DFT-LDA gives Au$_5$Ag (No. 38) (remark: doubtful) a density of states N(E) averaged over approximately E$_F$ ± 0.4 eV of 0.300 states/eV per atom.
PBEsol+DMFT predicts that the (11$\bar{2}$0) SrVZnF$_6$ surface (No. 149) (film thickness 5.4 Å) has a largest persistent d-electron local moment in the paramagnet of 2.974 μB and a max. d-shell μ$_{inst}$ of 3.004 μB.